r2SCAN+rVV10 predicts that the reaction BCl3(g) → BCl2* + Cl* (dissociative adsorption) at the two atoms of one dimer (bare Si and bare Si) on otherwise H-passivated Si(001)-2×1 surface (2.36 nm² surface cell) has a length of the new B-Si bond in the product of 2.01 Å and a length of the new Cl-Si bond in the product of 2.08 Å.